First-principles data

An O atom (bonded to 1 In, 1 Ga and 1 Zn; 2.42 Å from the defect) at interstitial H (charge +1; as a hydroxyl; nearest metals Ga at 2.6 Å, In at 2.6 Å, Zn at 2.6 Å, Zn at 2.9 Å and Ga at 3.2 Å) in InGaZnO4 in the amorphous phase was studied in LAK on r2SCAN geometries (remark: such values missed their lab check; a learned potential made the glass; includes a lasting rearrangement of the glass), where its electric quadrupole coupling constant C_Q of the O-17 nucleus equals 4.94 MHz.